When LiBaP (P63/mmc, #194) is calculated with DFT-r2SCAN, the total magnetic moment per atom is 0.0 μB per atom.
When ZrCuGeAs (P4/nmm, #129) is calculated with DFT-r2SCAN, the total magnetic moment per atom is 0.0 μB per atom.
We ran r²SCAN+rVV10 on strontium triarsenide (SrAs3) (C2/m, #12) and found that its total magnetic moment per atom is 0.0 μB per atom.
We ran DFT-r2SCAN on PbBrCl3 (C2/m, #12) and found that its total magnetic moment per atom is 0.0 μB per atom.